Calculated properties

formula & space group & case & method & remark & result & observed \\
\hline
Ta6IrRh & Pm-3 & - & AM05 & - & DOS within ~0.2 eV of EF 0.456 states/eV per atom & - \\
Sn2BiScSe2S3 & Cm & +2.4% (001) biaxial strain & PBEsol & - & theoretical Eg (direct) 0.498 eV & - \\
SbOI3 & C2/m & - & r2SCAN+D3(BJ) & - & heat of formation -0.60 eV per atom & - \\
Y4SnTe4 & C2/m & +1.5% (100) biaxial strain, out-of-plane dimension fixed & r2SCAN & - & DOS within ~0.2 eV of EF 0.046 states/eV per atom; strain energy 3.931 meV/atom; direction-averaged in-plane stress σip (positive for tension) 1.285 GPa & - \\
NbSn2Se2S4 & C2/m & -1.5% biaxial strain in the (001) plane & rVV10 & - & volume per atom 23.5 Å³/atom & - \\
Ga4AlInN6 & Cmmm & [001] axis strained uniaxially by -1.6% & GFN1-xTB (tight binding) & without LO-TO splitting & highest optical phonon frequency at Γ 488 cm⁻¹ & - \\
ordered Ga0.2Al0.8P0.2As0.8 & Imm2 & - & PBEsol & - & heat of formation -0.43 eV per atom & - \\
RhCo5 & P-62m & - & PET-OMat-S (machine-learned potential) & - & heat of formation 0.02 eV per atom & - \\
tin dioxide & I4/m & +2.25% shear deformation between [100] and [001] & HSE06@PBE & - & theoretical Eg (direct) 3.757 eV & unstrained SnO2 (P42/mnm): band gap 3.5 eV (approximate) \\
Li2HgSiSSe3 & P1 & ordered P1 structure with 50% unlike-atom pairs & r2SCAN & doubtful & harmonic average of the effective mass of holes over crystal directions 0.813 m_0 & - \\
Cu2ZnSiS2Se2 & Fmm2 & - & revM06 & - & theoretical bandgap 3.64 eV & - \\
Al6NPAs4 & Pm & - & MS2 & doubtful: it includes the strain energy of another functional's geometry & heat of formation -0.63 eV per atom & - \\
W2VSe4Te2 & P3m1 & -2% (0001) biaxial strain & PBEsol+DMFT & - & maximum long-time d-shell magnetic moment in the paramagnetic phase 0.924 Bohr magnetons; maximum equal-time d-shell moment 2.098 Bohr magnetons; quasiparticle mass renormalisation 1.646 & - \\
IrBO3 & R-3c & - & r2SCAN & doubtful & harmonic average of the effective mass of holes over crystal directions 3.287 m_0 & - \\
Li7Al & P-1 & on the lattice of Ag7Al & HSE06 & - & theoretical bandgap 0.00 eV & - \\
Ag8Ni & I4/mmm & +3% (001) biaxial strain, out-of-plane dimension fixed & PBEsol & doubtful & DOS within ~0.2 eV of EF 0.351 states/eV per atom & - \\
Cr4BC & P4/mbm & - & HSE06 & - & DOS within ~0.4 eV of EF 0.511 states/eV per atom & - \\
Ti2Cu3 & I4/mmm & - & HSE06 & - & theoretical bandgap 0.00 eV & - \\
HgZnSeTe & Pmn21 & - & Stillinger-Weber (force field) & - & lowest zone-center optical phonon frequency (negative if imaginary) 41.81 cm⁻¹ & - \\
Mn2Ge & P63/mmc & -3% uniaxial strain along [0001], other dimensions held & r2SCAN & - & net magnetic moment μ 1.79 μ_B/atom & - \\
LuGeSi & Cmcm & - & r2SCAN & - & volume per atom 19.3 Å³/atom & - \\
InGaPAs & Cm & +3% uniaxial strain along [001], other dimensions held & LDA & - & theoretical bandgap 0.00 eV & - \\
InGa2Sc3N6 & Amm2 & -2% (001) biaxial strain & HSE06 & - & theoretical bandgap 1.51 eV & - \\
SrInGaO4 & Imma & at the lattice parameters of BaInGaO4 & evGW0@r2SCAN & - & theoretical bandgap 3.21 eV & - \\